Simulation summary

clean MgO(100) slab, surface Mg atom (bonded to 4 O, and to F of the adsorbate; level with the adsorbate-free surface's top heavy atom; one of 3 alike) beside reacted XeF2 (split into Xe (with no bond to the surface) and 2 × F (on Mg)), coverage 0.71 per nm² | PBEsol ΔSCF on r2SCAN+rVV10 geometries (remark: its lab check passed, but had no case like this; its calibration, in a metal, may not carry over; other products may be lower) | core-level Mg 2p3/2 binding energy (from the vacuum level of the adsorbate-free surface, calibrated to one measured line) 54.09 eV